Task: estimate the rev-vdW-DF2 result for orthorhombic molybdic anhydride (Cmcm).
Answer: E − E(P21/c) 45.75 meV/atom

Q: What does TPSS give for WO3 (P4/nmm) (remark: doubtful: it includes the strain energy of another functional's geometry)?
A: The E − E(P21/c) is 2.41 meV/atom.